Computed values

Q: What does PET-OMat-S (machine-learned potential) give for CrMoCN (P-3m1)?
A: The B_0 is 361 GPa.

Q: What does r2SCAN+rVV10 give for a neutral F vacancy (5-fold site) in Rb2CrF5 (P4/mmm) (32 atoms/cell)?
A: The total spin magnetic moment of the cell is 1 μB and the largest on-site spin moment is 3.055 μB.

Task: estimate the HSEsol result for the (100) surface of Pt3Pd7 (C2/m) (6.9 Å film).
Answer: work function Φ 4.98 eV

Q: What does PBEsol+DMFT give for NbRh (P4/mmm)?
A: The largest screened d-shell local moment in the paramagnetic phase is 0.126 μB, the largest unscreened (instantaneous) d-shell local moment is 1.728 μB and the m*/m_band is 1.125.